- vacuum-separated Hf₀.₅Zr₀.₅O₂ (112) slab containing 7 cation planes and constructed from the tetragonal structure (space group P42/nmc), indexed on a 3.6 × 3.6 × 5.2 Å cell, Hf and Zr in alternate planes, bare: r2SCAN+rVV10 (remark: not checked against measurements; it may have no barrier to the lower form; only metastable; the k-mesh can miss a band edge) electron affinity from the bulk band edge for the surface with the higher vacuum level 2.42 eV, E_vac − E_CBM(bulk) at the face with the lower vacuum level 2.29 eV